Compound	Symmetry	Case	Theory	Remark	Result	expt.
Ta2O5	Cmmm, orthorhombic	-	HSE06@PBE	-	calculated band gap E_g 3.97 eV	Ta2O5 (phase not stated): band gap 4.2 eV (300 K)
Li3Cl2Br	P-6m2, hexagonal	-	PBE+D3(BJ)	-	cell volume per atom 17.5 Å³ per atom	-
ordered Ge0.5Si0.5O2	P-421m, tetragonal	+2% biaxial strain in the (001) plane	PBEsol	-	calculated lowest direct bandgap 2.757 eV	-
BaCaTi2O6	P4mm	-	rigid-ion Morse (force field)	doubtful	bulk elastic modulus 168 GPa	-
15R-ZnS	-	-	HSEsol	-	calculated band gap E_g 3.26 eV	ZnS (sphalerite, F-43m): band gap 3.7 eV (0 K)
PbSrTi2O6	Amm2	on the lattice of BaSrTi2O6	PBEsol	-	min. optical phonon freq. at Γ (imag. as negative) 10.89 cm-1; ⟨ε_∞⟩ 6.683; polarization-averaged long-wavelength refractive index 2.585	Pb0.5Sr0.5TiO3 (alloy): refractive index 2.27 (film, at 532 nm)
CuZr	Cm, monoclinic	+2.4% uniaxial strain along [100], other dimensions held	EAM (force field)	doubtful: it relaxed to a cell whose proportions differ from the given one's by over 8%	strain energy per atom 6.087 meV per atom; uniaxial stress σ (positive in tension) 4.334 GPa	-
BaSrNiWO6	F-43m, cubic	-1.6% uniaxial strain along [001]	PBEsol	-	magnetic moment per atom 0.20 μB/atom	-
NbWGeSi3	Amm2, orthorhombic	-	PBE	-	cell volume per atom 14.7 Å³ per atom	-
ordered Ta0.5Nb0.5C	R-3m, rhombohedral	-	WC	doubtful: it includes the strain energy of another functional's geometry	relative energy vs. P3m1 ordering -1.814 meV per atom	-
Ni3SnTeO8	Fdd2, orthorhombic	-	r2SCAN	-	largest local spin magnetic moment μ_spin 1.670 μ_B	-
Hg2Zn3S3Se2	R3m	-	Stillinger-Weber (force field)	-	min. optical phonon freq. at Γ (imag. as negative) 32.11 cm-1	-